Computed values

- ZnSiAsSb, (11-20)-oriented slab, ~8 Å thick, indexed on the ordered crystal's axes, outermost As replaced by P: PBEsol ionization energy 4.97 eV
- (11-20)-oriented K2PtC2 surface (space group P-3m1, trigonal), 7.6 Å thick layer: HSE06@PBE ionization energy 3.35 eV
- alpha-Al2O3 (space group R-3c), (0001) surface, 6.6 Å film: PBEsol ionization energy 7.00 eV
- GaSBr (space group Pmmn), sheet, 1 layer: HSE06@PBE ionization energy 6.96 eV
- (11-20)-oriented ordered Ga0.5Al0.5Sb surface (space group R3m, rhombohedral), 4.4 Å thick layer: PBE ionization energy 4.97 eV
- (110)-oriented cubic BP surface, 9.6 Å thick layer: PBEsol ionization energy 5.59 eV
- HfZrSnSe6, neutral Hf-on-Zr antisite in a sheet, cell size N_atoms = 36: PBEsol ionization energy 5.74 eV
- Ga4AlSb5 (space group R3m), (11-20) surface, 8.7 Å film: PBE ionization energy 4.55 eV
- (11-20)-oriented wurtzite AlAs surface, 4.0 Å thick layer: HSE06@PBE ionization energy 6.16 eV; vs experiment: AlAs (F-43m): ionisation energy = 6 eV
- (11-20)-oriented CuInPI surface (space group R3m, rhombohedral), 10.3 Å thick layer: LDA ionization energy 5.10 eV
- SnSi2O6 (space group C2/c), (001) surface, 5.1 Å film: PBE ionization energy 6.88 eV
- GaN, (110)-oriented slab, ~11 Å thick: PBE ionization energy 5.73 eV
- (11-20)-oriented 2H-GaP surface, 3.8 Å thick layer: PBE ionization energy 5.67 eV; vs experiment: GaP (F-43m): ionisation energy = 5.83 eV (photothreshold)
- ScGe2SbS5 (space group P3m1, trigonal), two-dimensional crystal, 1-layer: rVV10 (remark: doubtful) ionization energy 6.66 eV
- (010)-oriented SnGe5 surface (space group Imm2, orthorhombic), 12.4 Å slab, dangling bonds saturated with H: WC ionization energy 4.13 eV
- (110)-oriented zinc blende Si0.5Ge0.5 surface, 11.7 Å slab, dangling bonds saturated with H: PBEsol ionization energy 4.44 eV